compound & space group & system & theory & remark & result \\
\hline
CuNiTa(11-20) surface & No. 187 & t_film = 6.2 Å & HSE & - & work function φ 4.8 eV \\
Cs2VF4 & I4/mmm & S substituting for F (next to 1 V), 1 in 20 & r2SCAN+rVV10 & not the ground state; doubtful: the run may have ended in a false, metastable or unconverged electronic or spin state & substitution energy E_sub 3.7 eV \\